According to rVV10, the neutral point defect v_Ge (site 4 of 8) in monoclinic Ge8SSe3Te4 (Pm, #6) (32-atom cell, from the pure elements) has a defect formation enthalpy ΔHf of 1.1 eV.